Computed values

Within DFT (r2SCAN), CaAuAl in Pnma, orthorhombic is found to have an ε1 at 633 nm of -3.6 and an optical dielectric constant (imaginary part, 633 nm) of 12.

RuIrPd2 in R3m was studied in DFT (r2SCAN), where its ε1 at 633 nm equals -17 and its optical dielectric constant (imaginary part, 633 nm) equals 34.

Within DFT (r2SCAN), Y₃Ni₆Ga₂ in Im-3m, cubic is found to have an ε1 at 633 nm of -14 and an optical dielectric constant (imaginary part, 633 nm) of 25.

Within DFT (r2SCAN), HfTiZn₆ in P-6m2, hexagonal is found to have an ε1 at 633 nm of -0.82 and an optical dielectric constant (imaginary part, 633 nm) of 18.

Y6P5 in C2/m was studied in DFT (r2SCAN), where its ε1 at 633 nm equals 9.1 and its optical dielectric constant (imaginary part, 633 nm) equals 7.9.

Within DFT (r2SCAN), Mg₂Rh₉Ir in P4/mmm, tetragonal is found to have an ε1 at 633 nm of -29 and an optical dielectric constant (imaginary part, 633 nm) of 31.

Within DFT (r2SCAN), IrCuZn₄ in Cmcm, orthorhombic is found to have an ε1 at 633 nm of -0.39 and an optical dielectric constant (imaginary part, 633 nm) of 23.

ScAl₂Sn in I4/mmm, tetragonal was studied in DFT (r2SCAN), where its ε1 at 633 nm equals 8.1 and its optical dielectric constant (imaginary part, 633 nm) equals 42.

BaPdInSi2 in I4mm was studied in DFT (r2SCAN), where its ε1 at 633 nm equals -3.9 and its optical dielectric constant (imaginary part, 633 nm) equals 9.2.

Pd₅Au₂Al in I4/mmm, tetragonal was studied in DFT (r2SCAN), where its ε1 at 633 nm equals -11 and its optical dielectric constant (imaginary part, 633 nm) equals 21.

Within DFT (r2SCAN), Ca₃Rh₂Zn₄ in C2/m, monoclinic is found to have an ε1 at 633 nm of -6.6 and an optical dielectric constant (imaginary part, 633 nm) of 17.

Within DFT (r2SCAN), Mg2Ni3Si5 in Cmc21 is found to have an ε1 at 633 nm of 3.0 and an optical dielectric constant (imaginary part, 633 nm) of 21.

Hf₃ZrPt₁₂ in P4/mmm, tetragonal was studied in DFT (r2SCAN), where its ε1 at 633 nm equals 12 and its optical dielectric constant (imaginary part, 633 nm) equals 43.

Within DFT (r2SCAN), Pt₂AgAu in R-3m, rhombohedral is found to have an ε1 at 633 nm of -9.3 and an optical dielectric constant (imaginary part, 633 nm) of 17.

Within DFT (r2SCAN), Zr2Ni4GaAl in P-3m1 is found to have an ε1 at 633 nm of 7.3 and an optical dielectric constant (imaginary part, 633 nm) of 13.

Within DFT (r2SCAN), Mg₃RhIn in C2/m, monoclinic is found to have an ε1 at 633 nm of -2.8 and an optical dielectric constant (imaginary part, 633 nm) of 17.

Within DFT (r2SCAN), MnP-type zirconium monotelluride is found to have an ε1 at 633 nm of 6.3 and an optical dielectric constant (imaginary part, 633 nm) of 15.

Within DFT (r2SCAN), Ca4Zn3 in R-3m is found to have an ε1 at 633 nm of -7.8 and an optical dielectric constant (imaginary part, 633 nm) of 6.7.

ZrN (zirconium nitride) in P6₃/mmc, hexagonal was studied in DFT (r2SCAN), where its ε1 at 633 nm equals 3.9 and its optical dielectric constant (imaginary part, 633 nm) equals 5.0.

YPd₂Ga₅ in Immm, orthorhombic was studied in DFT (r2SCAN), where its ε1 at 633 nm equals -2.6 and its optical dielectric constant (imaginary part, 633 nm) equals 29.

Within DFT (r2SCAN), CaLaZnSn in F-43m is found to have an ε1 at 633 nm of 8.0 and an optical dielectric constant (imaginary part, 633 nm) of 15.

Within DFT (r2SCAN), Ca₃ZnGa₂ in Cmmm, orthorhombic is found to have an ε1 at 633 nm of -8.7 and an optical dielectric constant (imaginary part, 633 nm) of 12.

Within DFT (r2SCAN), CaCu in Cmcm, orthorhombic is found to have an ε1 at 633 nm of -8.7 and an optical dielectric constant (imaginary part, 633 nm) of 13.

Ca₃HfNb₃N₈ in R-3m, rhombohedral was studied in DFT (r2SCAN), where its ε1 at 633 nm equals 9.8 and its optical dielectric constant (imaginary part, 633 nm) equals 0.87.

Ba₂Pd₂Cu in Immm, orthorhombic was studied in DFT (r2SCAN), where its ε1 at 633 nm equals -0.20 and its optical dielectric constant (imaginary part, 633 nm) equals 11.

La₂AgSi₂ in P4/mbm, tetragonal was studied in DFT (r2SCAN), where its ε1 at 633 nm equals 7.6 and its optical dielectric constant (imaginary part, 633 nm) equals 17.

Within DFT (r2SCAN), LaIr₂Zn₂B in P4/mmm, tetragonal is found to have an ε1 at 633 nm of 4.9 and an optical dielectric constant (imaginary part, 633 nm) of 15.

Sc6FeBi2 in P-62m was studied in DFT (r2SCAN), where its ε1 at 633 nm equals 3.4 and its optical dielectric constant (imaginary part, 633 nm) equals 15.

SrAg₂AuIn in Imm2, orthorhombic was studied in DFT (r2SCAN), where its ε1 at 633 nm equals -16 and its optical dielectric constant (imaginary part, 633 nm) equals 11.

Within DFT (r2SCAN), La₂Ni₃GaGe₄ in P-4m2, tetragonal is found to have an ε1 at 633 nm of 1.7 and an optical dielectric constant (imaginary part, 633 nm) of 16.

Within DFT (r2SCAN), tetragonal Cs₂AgF₄ is found to have an ε1 at 633 nm of 1.7 and an optical dielectric constant (imaginary part, 633 nm) of 0.07.

Within DFT (r2SCAN), ScZn₄Ga₂ in Cmmm, orthorhombic is found to have an ε1 at 633 nm of -0.31 and an optical dielectric constant (imaginary part, 633 nm) of 29.